Within r²SCAN, GaCo$_{4}$Sc$_{5}$ (No. 123) is found to have a volume of 16 Å³/atom. Within GGA-PBEsol, MgCd$_{2}$O$_{3}$ (No. 36) is found to have a theoretical band gap of 0.8 eV. Al$_{3}$Fe$_{4}$ (No. 139) was studied in LDA, where its magnetic moment equals 1.2 μB/atom. Within LDA, the (110) surface of GaIrRuCr (No. 216) (8.4 Å thick film) (remark: not the ground state; doubtful: it includes the strain energy of another functional's geometry) is found to have a surface energy of 2.7 J/m2.